When Al3B2N4P [Imm2] is calculated with PET-OMat-S (machine-learned potential), the bulk elastic modulus is 195 GPa.
When AuCu8 [I4/mmm, no. 139] is calculated with PET-OMAD-S (machine-learned potential), the lowest ω_opt(Γ) (< 0 if imaginary) is 106.4 cm^-1.
When a (11-20)-oriented Th2N2S surface [P-3m1, no. 164] (8.0 Å thick layer) is calculated with HISS+SOC, the electron affinity is 1.68 eV.
We ran hybrid DFT (HSE06) on a Rh-on-Ir substitution (RhIr) in IrSn2 [Fm-3m, no. 225] (1 in every 8 substituted) and found that its electronic DOS in a window of about ±0.4 eV centered on the Fermi energy is 0.346 states/eV per atom.
When Nb8Ta3AlMo4 [Pm-3m, no. 221] is calculated with DFT (PBEsol), the calculated bandgap energy is 0.00 eV.
When a (100)-oriented Y2Co2Ga surface [Cmmm, no. 65] (3.7 Å thick layer) is calculated with DFT (PBEsol), the avg. NN distance r_NN is 2.352 angstrom, the distance between the top and bottom atomic planes of the slab is 2.223 angstrom and the shortest nearest-neighbor distance is 2.169 angstrom.
We ran DFT (r2SCAN) on a (110)-oriented Ti2NbSn surface [Ama2, no. 40] (10.7 Å thick layer) and found that its electron work function is 3.85 eV.
We ran DFT (PBEsol) on a neutral Sn vacancy (VSn) in Ba5Ag2Sn [Fmmm, no. 69] (pure-element reservoirs, 32-atom supercell) and found that its energy of formation is 2.06 eV.
When an As-on-Cd substitution (AsCd) in zincblende CdS (1 in every 16 substituted) is calculated with hybrid DFT (HSE06), the calculated max. energy gap near E_F is 1.835 eV and the calculated E_LUMO − E_HOMO is 0.000 eV. In experiments on undoped CdS (sphalerite, F-43m), the band gap is 2.42 eV (298 K).
When In substituting for Al in Pd2CuAl4 [P4/mmm] (1 in 16) is calculated with TM (remark: doubtful: it includes the strain energy of another functional's geometry), the substitution energy is 0.62 eV.
When a neutral Co vacancy (VCo) in a sheet of CoPtSe4 (periodic cell with 36 atoms) is calculated with DFT (PBEsol), the electron work function is 5.29 eV.
When Fe4Pt3Ni9 [Cmmm, no. 65] is calculated with PBEsol+DMFT, the largest long-lived d-shell local moment in the paramagnetic state is 2.657 μB and the max. instantaneous d moment is 2.852 μB.
When CaMg3C6 [Pm] is calculated with DFT (r2SCAN), the CBM effective mass is 0.58 m_e.
We ran TM on the (110) surface of La5SiTe4 [I4/m] (14.2 Å film) and found that its electronic DOS in a window of about ±0.2 eV centered on the Fermi energy is 0.578 states/eV per atom.
We ran DFT (r2SCAN) on Sr2Pt3ZnGe4 [P-4m2, no. 115] and found that its heat of formation is -0.76 eV atom⁻¹.
We ran sX-LDA on ZnAl4As4Se [R3m, no. 160] and found that its calculated bandgap energy is 1.86 eV.
We ran vdW-DF2 on Co6Ga2Al4ZnIn [C2/m, no. 12] (remark: doubtful: it includes the strain energy of another functional's geometry) and found that its ΔH_mix relative to Co3GaAl2In (C2/m) and Co3GaAl2Zn (C2/m) is 5.568 meV/atom.
We ran DFT (r2SCAN) on the (100) surface of MgY4In3 [I4/mmm] (10.5 Å film) and found that its avg. NN distance r_NN is 3.223 angstrom, its distance between the top and bottom atomic planes of the slab is 8.250 angstrom and its shortest nearest-neighbor distance is 3.181 angstrom.
We ran DFT (PBEsol) on V2Mn3Al [P4/mmm] and found that its bulk elastic modulus is 213 GPa.
We ran PET-MAD-S 1.6 (machine-learned potential) on Y4TeS3 [Cmmm] and found that its cell volume per atom is 23.1 Å^3/atom.
We ran hybrid DFT (HSE06) on Ta2MoAlN2 [P4/nmm, no. 129] and found that its electronic DOS in a window of about ±0.4 eV centered on the Fermi energy is 0.235 states/eV per atom.
When the (001) surface of Sr2TaN3 [C2/c] (12.5 Å film) is calculated with DFT (r2SCAN), the ionisation energy is 4.09 eV.
When UHg2 [P6/mmm] is calculated with OFR2, the total magnetic moment per atom is 1.11 Bohr magnetons per atom.
We ran MACE-MPA-0 (machine-learned potential) on ordered In0.6Ga0.4P0.4As0.6 [Cm, no. 8] (remark: without LO-TO splitting) and found that its highest phonon wavenumber at q = 0 (without LO–TO splitting) is 333 cm^-1.